r2SCAN run on Na2O12Sb5 [R3] finished: heat of formation = -1.54 eV/atom
r2SCAN run on Nb5Te4 [I4/m] finished: heat of formation = -0.44 eV/atom
r2SCAN+rVV10 run on AgS2V [Cm] finished: volume per atom = 18.1 Å³/atom
r2SCAN's bands fitted to HSE06's (with spin-orbit coupling) run on CdZnSb3As [P41], temperature: 600, bands: hse06, carriers: electrons, doping: 19 finished: bandgap of the input band structure (HSE06 with SOC) = 1.08 eV
r2SCAN+rVV10 run on C5H8ON2F4 [C2/c], (100) facet finished: E_surf = 0.14 J/m^2
r2SCAN run on Ag2AlMg4S8Sc [Cmmm] finished: calculated energy band gap = 1.62 eV
r2SCAN run on Cu3Pd2 [I4/mmm] finished: ρ(300 K) = 2.3 μΩ-cm
r2SCAN+U run on Ba3Mn2O8 [R-3m] finished: calculated lowest direct bandgap = 2.16 eV